First-principles data

We ran LAK on r²SCAN geometries on an In atom (bonded to 6 O; 3.18 Å from the defect) at interstitial H (charge -1; as H on metal; nearest metals Zn at 1.6 Å, Zn at 1.7 Å, In at 3.2 Å, In at 3.4 Å and Zn at 3.4 Å) in amorphous InGaZnO4 of low density (5.53 g/cm³) (remark: such values missed their lab check, which had only other elements; a learned potential made the glass; usually not the lowest form at this charge) and found that its C_Q(¹¹⁵In) is 265 MHz.